DD-r2SCAN predicts that boron-site magnesium paired with boron-site magnesium in c-BN (lowest formation energy configuration for each q) (remark: not checked against measurements) has a lowest principal value of the elastic dipole (positive if it expands the crystal) (charge 0) of 38.7 eV, a middle principal value of the elastic dipole (positive if it expands the crystal) (charge 0) of 54.4 eV and a highest principal value of the elastic dipole (positive if it expands the crystal) (charge 0) of 59.1 eV.